Calculated properties

[r2SCAN+rVV10] orthorhombic BiNaPb in Cmc21: Vzz(Na) = 0.32 ×10²¹ V/m², EFG asymmetry (Na) = 0.10, absolute value of the nuclear quadrupole coupling constant of sodium = 0.806 MHz, highest zero-field quadrupole resonance frequency of the Na nuclei = 0.404 MHz, Vzz(Pb) = 7.25 ×10²¹ V/m², EFG asymmetry (Pb) = 0.40
[r2SCAN] orthorhombic GeSiY in Cmcm: elastic constant C44 = 56.8 GPa, elastic constant C55 = 76.1 GPa, elastic constant C66 = 63.6 GPa